First-principles data

Trimethylgallium adsorbed on a full inhibitor layer of aniline (bound by aniline + OH* → C6H6N* + H2O; 4.2 per nm²) on amorphous HfO2 with 6.7 OH per nm² (1.19 nm² cell) was studied in transition-state theory on rev-vdW-DF2//r2SCAN+rVV10 (remark: not checked against measurements; one patch of a glass that a learned potential made; with estimated vibrations), where its Arrhenius desorption activation energy of the intact molecule at 250 °C equals 0.34 eV, its log10 of the first-order rate constant for molecular desorption in s⁻¹ at 150 °C equals 12.0 and its log10 of the first-order rate constant for molecular desorption in s⁻¹ at 250 °C equals 12.8.